With GGA-PBEsol, we obtain for the surface step with line direction [010] on the (100) plane of TiN in Fm3̄m (vicinal (301), 6.3 Å terraces, step height 1 ML, no reconstruction, avg. over N sites with CN = 5 for r_cut = 2.53 Å) an atomic shift from the bulk-truncated position perpendicular to the vicinal plane (positive toward the vacuum) of 0.03 Å and an average bond length change relative to bulk of -1.3 %.